{"formula": "CuZn3O4", "sg": "C2/m", "xc": "LDA", "ρ_calc [g cm⁻³]": 7.128, "mean distance to the closest neighbouring atom [Å]": 2.010, "unit cell dimension a [Å]": 9.851, "unit cell dimension b [Å]": 2.895, "lattice parameter c [Å]": 5.313, "β angle of the conventional unit cell [°]": 95.51}